Calculated properties

crystal; symmetry; functional; electron effective mass [m_e]
orthorhombic Ba₅(BO₃)₃Br; C222₁; r²SCAN; 0.63
ScTeBr; Pmmn; r2SCAN+rVV10; 1.20
tetragonal RbPrTe₄; P4/nbm; r2SCAN+rVV10; 0.52
C12H18NiO4; P-1; r2SCAN+rVV10; 31.00
monoclinic BaSiAs₂; C2/c; r2SCAN+rVV10; 0.40
tetragonal YAuSe₂; P-42₁m; r²SCAN; 0.24
triclinic ZrCl₂; P-1; r2SCAN+rVV10; 3.40
cubic LiHoAuAl; F-43m; r²SCAN; 0.53